{"compound": "AlLa2O3N", "space_group": "I4mm, tetragonal", "method": "r²SCAN", "magnetic moment [μB/atom]": 0.00}
{"compound": "Zr3N2Se2Br2", "space_group": "P-3m1, trigonal", "method": "r2SCAN+rVV10", "magnetic moment [μB/atom]": 0.00}